DFT results

Y₃PSbAs in C2/m, #12 by PET-OMAD-S (machine-learned potential) → shear modulus (VRH average) 45.12 GPa, isotropic Young's modulus in the Voigt–Reuss–Hill (VRH) scheme 112.7 GPa, max. Γ phonon freq. (computed cell) 277.2 cm^-1, ΔE_mix vs. P-3m1 Y₃PSb₂ and P-3m1 Y₃PAs₂ 21.56 meV/atom, Hill-averaged Poisson ratio 0.249, speed of sound (longitudinal, polycrystalline) 4.932 km/s
TaPtIn in F-43m, #216 by DFT (PBEsol) → shear modulus (VRH average) 70.90 GPa, isotropic Young's modulus in the Voigt–Reuss–Hill (VRH) scheme 187.6 GPa, elastic stiffness constant C11 254.9 GPa, elastic stiffness constant C12 137.2 GPa, elastic stiffness constant C44 80.26 GPa, Hill-averaged Poisson ratio 0.323
ordered BaAs₂.₅P₀.₅ in Cm, #8 by PET-OMat-S (machine-learned potential) → shear modulus (VRH average) 18.29 GPa, isotropic Young's modulus in the Voigt–Reuss–Hill (VRH) scheme 46.75 GPa, max. Γ phonon freq. (computed cell) 330.0 cm^-1, ΔE_mix vs. C2/m BaP₃ and C2/m BaAs₃ 7.896 meV/atom, Hill-averaged Poisson ratio 0.278, speed of sound (longitudinal, polycrystalline) 3.464 km/s
HfAg₄Au₄ in Cm, #8 by MACE-MPA-0 (machine-learned potential) → shear modulus (VRH average) 26.08 GPa, isotropic Young's modulus in the Voigt–Reuss–Hill (VRH) scheme 72.09 GPa, max. Γ phonon freq. (computed cell) 134.1 cm^-1, ΔE_mix vs. I4/mmm HfAu₈ and I4/mmm HfAg₈ -55.98 meV/atom, Hill-averaged Poisson ratio 0.382, speed of sound (longitudinal, polycrystalline) 3.108 km/s
W₃OsS₄ in P-1, #2 by r2SCAN meta-GGA → shear modulus (VRH average) 80.76 GPa, isotropic Young's modulus in the Voigt–Reuss–Hill (VRH) scheme 206.2 GPa, Hill-averaged Poisson ratio 0.277, speed of sound (longitudinal, polycrystalline) 4.830 km/s, transverse wave speed c_T in a polycrystalline solid 2.684 km/s, elastic Debye temperature θ_D 352.4 K
InCl₃ in C2/m, #12 by PET-OMat-S+D3(BJ) (machine-learned potential) → shear modulus (VRH average) 8.67 GPa, isotropic Young's modulus in the Voigt–Reuss–Hill (VRH) scheme 21.98 GPa, Hill-averaged Poisson ratio 0.268
BaIr2BAs in I4mm by PET-OMAD-S (machine-learned potential) → shear modulus (VRH average) 55.15 GPa, isotropic Young's modulus in the Voigt–Reuss–Hill (VRH) scheme 137.7 GPa, elastic stiffness constant C11 213.2 GPa, elastic stiffness constant C12 72.09 GPa, elastic stiffness constant C13 57.18 GPa, elastic stiffness constant C33 94.37 GPa
LaLuO₂Te in I4mm, #107 by r2SCAN meta-GGA → shear modulus (VRH average) 23.58 GPa, isotropic Young's modulus in the Voigt–Reuss–Hill (VRH) scheme 64.45 GPa, elastic stiffness constant C11 176.7 GPa, elastic stiffness constant C12 43.09 GPa, elastic stiffness constant C13 41.82 GPa, elastic stiffness constant C33 126.3 GPa
Rh₃Sn₄ in C2/m, #12 by SevenNet-l3i5 (machine-learned potential) → shear modulus (VRH average) 23.88 GPa, isotropic Young's modulus in the Voigt–Reuss–Hill (VRH) scheme 66.23 GPa, Hill-averaged Poisson ratio 0.387, speed of sound (longitudinal, polycrystalline) 3.769 km/s, transverse wave speed c_T in a polycrystalline solid 1.619 km/s, elastic Debye temperature θ_D 199.3 K
YLu₃Ni₁₆Cd₄ in P-43m, #215 by MACE-MPA-0 (machine-learned potential) → shear modulus (VRH average) 55.75 GPa, isotropic Young's modulus in the Voigt–Reuss–Hill (VRH) scheme 146.3 GPa, max. Γ phonon freq. (computed cell) 257.0 cm^-1, ΔE_mix vs. F-43m YNi₄Cd and F-43m LuNi₄Cd 0.002 meV/atom, Hill-averaged Poisson ratio 0.312, speed of sound (longitudinal, polycrystalline) 4.589 km/s
KRb₂Sn₂Cl₈ in P-1, #2 by MACE-MPA-0 (machine-learned potential) → shear modulus (VRH average) 4.92 GPa, isotropic Young's modulus in the Voigt–Reuss–Hill (VRH) scheme 11.91 GPa, max. Γ phonon freq. (computed cell) 192.2 cm^-1, Hill-averaged Poisson ratio 0.212, speed of sound (longitudinal, polycrystalline) 2.538 km/s, transverse wave speed c_T in a polycrystalline solid 1.535 km/s
Ca2RuH6 in Fm-3m by HSE06 hybrid DFT → shear modulus (VRH average) 45.43 GPa, isotropic Young's modulus in the Voigt–Reuss–Hill (VRH) scheme 109.6 GPa, elastic stiffness constant C11 133.5 GPa, elastic stiffness constant C12 26.55 GPa, elastic stiffness constant C44 40.73 GPa, Hill-averaged Poisson ratio 0.206